Simulation summary

InAlN2 (space group Cm), neutral In vacancy (site 2 of 3), 32-atom cell by DFT (r2SCAN) → total spin moment per cell 3 μ_B, maximum spin magnetic moment on a single atom 0.644 μ_B
monoclinic Hf$_3$VS$_8$ (space group P2/m), Va$_\text{S}^{0}$ center (site 3 of 4), supercell size: 24 atoms by HSE12 → total spin moment per cell 1.778 μ_B, maximum spin magnetic moment on a single atom 1.626 μ_B
BaSr2CaSe4 (space group P2/m), neutral Se vacancy (next to 2 Ba, 1 Ca and 3 Sr), 32-atom cell by r²SCAN+rVV10 → total spin moment per cell 0.000 μ_B, maximum spin magnetic moment on a single atom 0.054 μ_B
triclinic RbGaBr$_6$ (space group P1), Te$_\text{Br}$ center (site 3 of 6), substituted fraction x = 1/18 by GAM → total spin moment per cell 1 μ_B, maximum spin magnetic moment on a single atom 0.415 μ_B
tetragonal ordered In$_{0.2}$Al$_{0.8}$N (space group I$\bar{4}$), C$_\text{N}$ center (next to 3 Al and 1 In), substituted fraction x = 1/20 by DFT (r2SCAN) → total spin moment per cell 1 μ_B, maximum spin magnetic moment on a single atom 0.413 μ_B
monoclinic CaPdF$_5$ (space group C2/c), O$_\text{F}$ center (site 1 of 3), doped with 3.33% oxygen by DFT (LDA) (remark: doubtful: a missing or small moment may come from starting with too little spin, or none) → total spin moment per cell 1 μ_B, maximum spin magnetic moment on a single atom 0.299 μ_B
trigonal ordered WSe$_{1.5}$Te$_{0.5}$ (space group P3m1), v$_\text{W}^{0}$ center (site 3 of 4), supercell size: 36 atoms by r²SCAN+rVV10 (remark: doubtful: the moment doesn't fit the electron count, so bands are partly filled on this k-mesh) → total spin moment per cell 0.610 μ_B, maximum spin magnetic moment on a single atom 0.163 μ_B
VCdI$_4$, Va$_\text{Cd}^{0}$ center in a sheet, supercell size: 36 atoms by WC → total spin moment per cell 16 μ_B, maximum spin magnetic moment on a single atom 2.887 μ_B
monoclinic potassium metaniobate (KNbO$_3$) (space group Pm), La$_\text{Nb}$ center, substituted fraction x = 1/6 by DFT (r2SCAN) → total spin moment per cell 2 μ_B, maximum spin magnetic moment on a single atom 0.766 μ_B
orthorhombic ZnGa$_2$SnN$_4$ (space group Pmm2), vanadium replacing Sn, substituted fraction x = 1/4 by DFT (LDA) → total spin moment per cell 0.969 μ_B, maximum spin magnetic moment on a single atom 0.855 μ_B
trigonal Na$_3$Ag$_3$Mn$_3$Te$_5$S (space group P3), distant dopant pair by HLE17 (remark: not the ground state) → total spin moment per cell 30 μ_B, maximum spin magnetic moment on a single atom 4.498 μ_B
cubic Cs$_2$RbAsF$_6$ (space group Fm$\bar{3}$m), Pb$_\text{As}$ center, substituted fraction x = 1/4 by AM05 (remark: doubtful: the moment doesn't fit the electron count, so bands are partly filled on this k-mesh) → total spin moment per cell 0.751 μ_B, maximum spin magnetic moment on a single atom 0.221 μ_B